Simulation summary

| compound | system | functional | remark | result |
|---|---|---|---|---|
| hydroxylated wurtzite ZnO(0001), with 5.6 bridging OH per nm² | reaction [C6H6N]* + Ru(EtCp)2 → EtCp* + [C6H6N]Ru(EtCp) (Ru(EtCp)2 = bis(ethylcyclopentadienyl)ruthenium) at a full inhibitor layer of aniline (bound by aniline + OH* → C6H6N* + H2O; 4.9 per nm²), 1.44 nm² cell, gas at 10 Pa | transition-state theory on optB88-vdW//r2SCAN+rVV10 | not checked against measurements; a surface atom is drawn up, over an unknown barrier; from a constrained structure, not a true saddle; the final products' energy is unknown; the polar slab has an unscreened field; with estimated vibrations | log₁₀ of the net reaction rate per surface site (s⁻¹) at 150 °C, side reactions ignored -55.7; log₁₀ of the net reaction rate per surface site (s⁻¹) at 250 °C, side reactions ignored -45.2; log₁₀ of the net reaction rate per surface site (s⁻¹) at 350 °C, side reactions ignored -38.1 |
| β-Si3N4(0001) with 6.0 OH and 6.0 NH per nm², carrying the product of O-H* + Mo(PhEt)2 → O-Mo(PhEt)(PhEt·H)* | reaction Mo(PhEt)(PhEt·H)* + H2 → MoH(PhEt)* + PhEt·H2, 1.50 nm² cell | optB88-vdW//r2SCAN+rVV10 | not checked against measurements; a higher saddle may lie on the way; a lower path may exist; the reference surface relaxed to a lower form; the slab has a lower form; the surface rearranged as it relaxed | barrier height measured from the adsorbed state 1.05 eV; apparent activation energy relative to the separated reactants 0.95 eV |
| bare TiN(100) surface | reaction Mo(MeCp)(CO)2(NO) → O* + C8H7MoNO2* (Mo(MeCp)(CO)2(NO) = dicarbonyl(methylcyclopentadienyl)(nitrosyl)molybdenum) at a full inhibitor layer of butanethiol (bound by BuSH → C4H9S* + ½ H2; 5.6 per nm²), at a gas pressure of 10 Pa, in a 1.78 nm² simulation cell | transition-state theory on optB88-vdW//r2SCAN+rVV10 | not checked against measurements; a structure isn't fully relaxed; from a constrained structure, not a true saddle; the inhibitors move aside, over an unknown barrier; the reference layer relaxed to a lower form; the top may be a constrained point on the way into the layer; with estimated vibrations | common logarithm of the forward reaction rate coefficient (per second, from the adsorbed state) at 250 °C -47.4 |
| amorphous SiO2 with 4.1 OH per nm² | reaction O-H* + RuO4 → O-RuO3(OH)* at a full inhibitor layer of (dimethylamino)dimethyl(octyl)silane (bound by SiMe2(nOct)(NMe2) + H* → SiC10H23* + C2H7N; 2.8 per nm²), less one molecule per cell,, 1.45 nm² cell, gas at 10 Pa | transition-state theory on rev-vdW-DF2//r2SCAN+rVV10 | not checked against measurements; an unconfirmed saddle; one patch of a glass that a learned potential made; the product can fall back, so it assumes a further step that takes 1 s; the reference layer relaxed to a lower form; the slab has a lower form; with estimated vibrations | log₁₀ of the net reaction rate per surface site (s⁻¹) at 150 °C, side reactions ignored -23.8; log₁₀ of the net reaction rate per surface site (s⁻¹) at 250 °C, side reactions ignored -21.6; log₁₀ of the net reaction rate per surface site (s⁻¹) at 350 °C, side reactions ignored -20.1 |
| amorphous Ta2O5 with 4.7 OH per nm², carrying the product of O-H* + MoOF4 → O-MoOF3* + HF | H2 adsorbed, 1.27 nm² cell | transition-state theory on optB88-vdW//r2SCAN+rVV10 | not checked against measurements; one patch of a glass that a learned potential made; the precursor's own reaction is doubtful; the slab has a lower form | Arrhenius activation energy of molecular desorption at 250 °C 0.01 eV; common logarithm of k_des in s⁻¹ for the molecularly adsorbed species leaving intact at 150 °C 12.0; common logarithm of k_des in s⁻¹ for the molecularly adsorbed species leaving intact at 250 °C 12.1; common logarithm of k_des in s⁻¹ for the molecularly adsorbed species leaving intact at 350 °C 12.1; common logarithm of k_des in s⁻¹ for the molecularly adsorbed species leaving intact at 450 °C 12.0 |
| wurtzite CoO(0001) with 5.7 bridging OH per nm² (a model of cobalt's native oxide) | (1,3-cyclohexadiene)(p-cymene)ruthenium adsorbed, 1.40 nm² cell, gas at 10 Pa | transition-state theory on r2SCAN+rVV10 | not checked against measurements | log10 of the fractional coverage of physisorbed or chemisorbed intact molecules in equilibrium with the gas at 250 °C, not counting reactions -3.4 |
| clean W(110) surface | H2 adsorbed on a full inhibitor layer of trimethoxy(phenyl)silane (bound by SiPh(OMe)3 → SiC9H13O3* + ½ H2; 1.3 per nm²), in-plane cell area 1.48 nm² | transition-state theory on rev-vdW-DF2//r2SCAN+rVV10 | r2SCAN+rVV10 missed its lab check on layers' densities and losses; some of the layer's molecules broke further as it was packed | Arrhenius activation energy of molecular desorption at 250 °C 0.01 eV; common logarithm of k_des in s⁻¹ for the molecularly adsorbed species leaving intact at 150 °C 12.9; common logarithm of k_des in s⁻¹ for the molecularly adsorbed species leaving intact at 250 °C 12.9; common logarithm of k_des in s⁻¹ for the molecularly adsorbed species leaving intact at 350 °C 12.9; common logarithm of k_des in s⁻¹ for the molecularly adsorbed species leaving intact at 450 °C 12.9 |
| bare Ru(0001) | tetrakis(dimethylamido)hafnium adsorbed on a full inhibitor layer of benzenethiol (bound by PhSH → C6H5S* + ½ H2; 1.9 per nm²), 1.57 nm² cell | r2SCAN+rVV10 | - | smallest separation between an Hf atom of the molecule and an S atom of an inhibitor 3.56 angstrom; height of the precursor Hf atom above the topmost heavy atom of the undisturbed layer 3.4 angstrom; Bader charge of the adsorbate 0.00 e |